At the LAK level, the (1 1 0) face of MgHfN₂ (No. 122) (film thickness 8.6 Å) shows a calculated smallest direct gap of 1.454 eV. At the GGA-PBEsol level, La₂InGaO₆ (No. 148) shows a formation energy of -2.68 eV/atom. At the GGA-PBE level, the (1 0 0) face of epsilon-Ag₃Sn (No. 59) (film thickness 9.6 Å) shows a density of states within about 0.2 eV of the Fermi level of 0.271 states/eV per atom. At the PBE+D3(BJ) level, a 2D form of MoSSe (No. 186) (3 layers thick) (remark: doubtful) shows an ionization energy of 3.84 eV. According to MACE-MPA-0 (machine-learned potential), a neutral Ge-on-Ca antisite (site 2 of 2) in Ca2GeO4 (P21/c) (28-atom cell, from the pure elements) has a formation energy of 4.63 eV. According to PET-MAD-S 1.6 (machine-learned potential), Nb2W2Mo (C2/m) has a formation energy of -0.03 eV/atom. According to GGA-PBEsol, C at the N position (next to 1 In and 5 Sc) in Sc₄InN₅ (No. 12) (1 out of 15) (remark: doubtful: it includes the strain energy of another functional's geometry) has a substitution energy of 3.95 eV. As measured, VO2 (P21/c) has a work function of 4.81 eV. At the PBE+U level, the (100) surface of rutile VO2 (P42/mnm) (4.6 Å film) (remark: doubtful) shows a work function of 5.37 eV.